We ran PET-OMAD-S (machine-learned potential) on orthorhombic W$_2$NbTaC$_2$N$_2$ (space group Pmm2) (superlattice with 1/1 periodicity) and found that its incompressibility is 337 GPa.